Computed values

With HSE06 at r2SCAN's lattice, we obtain for Li_i–Cu_Ga in ZB GaAs (charge state -1, C_3v symmetry) a length of the Li–Cu bond at the defect center in a supercell of 64 lattice sites with single-k-point sampling of 2.392 Å.